r2SCAN+D3(BJ) run on rhombohedral Bi2Te3 finished: calculated energy gap = 0.7 eV [experiment: band gap = 0.15 eV (0 K)]
LDA run on YTi2N3 (I4/mmm, tetragonal), external pressure of 3 GPa finished: calculated energy gap = 0.0 eV
PBEsol run on ordered Sn0.125Si0.875 (I-42m, tetragonal), external pressure of 2 GPa finished: calculated energy gap = 0.3 eV
r²SCAN run on Lu3Y2GaN6 (P-6m2, hexagonal), constrained to the Sc3Y2GaN6 lattice finished: calculated energy gap = 1.2 eV
HISS run on Z-phase TaCrN, +1% equibiaxial strain in (100) finished: calculated energy gap = 0.0 eV
LDA run on Be2CuInTe4 (I-42m, tetragonal) finished: calculated energy gap = 0.7 eV
r2SCAN+rVV10 run on Pb3Zn2Se5 (R3m, rhombohedral), constrained to the Pb3Zn2S5 lattice finished: calculated energy gap = 0.5 eV
evGW0@r2SCAN run on ordered CaAs0.5P3.5 (P1, triclinic) finished: calculated energy gap = 1.3 eV